At the r2SCAN level, SrAuSi3 (space group I4mm) shows a square root of the per-axis mean-square displacement (MSD) of Sr at 0 K of 0.043 Å, a square root of the per-axis mean-square displacement (MSD) of Au at 0 K of 0.033 Å and a square root of the per-axis mean-square displacement (MSD) of Si at 0 K of 0.053 Å. At the r2SCAN + SOC level, valence-band holes in SnBa2Te3 (space group #15) shows a thermoelectric power at 900 K and a carrier density of 1e+18 cm⁻³ of 771 μV K⁻¹, a thermoelectric power at 900 K and a carrier density of 1e+19 cm⁻³ of 573 μV K⁻¹, a thermoelectric power at 900 K and a carrier density of 1e+20 cm⁻³ of 374 μV K⁻¹ and a thermoelectric power at 900 K and a carrier density of 1e+21 cm⁻³ of 172 μV K⁻¹. According to r2SCAN+rVV10 and r2SCAN, beta-CdAg2I4 (space group #121) has a frequency of the most intense Raman mode of 120 cm^-1, a strongest Raman peak area as % of total spectral area of 29, a Raman scattering efficiency of the most intense mode of 410 ×10⁻⁹ per cm per sr, a differential Raman cross section per unit volume summed over all lines of 1400 ×10⁻⁹ per cm per sr and a Tr(ε∞)/3 of 4.50. At the r2SCAN level, K2CaC2O6 (space group #166) shows a temperature coefficient of the conduction band edge at 300 K (fixed lattice) of -0.49 meV/K, a zero-point renormalization of the conduction band minimum at fixed lattice parameters of -343 meV and a CB edge energy shift ΔEc at 300 K excluding lattice expansion of -419 meV.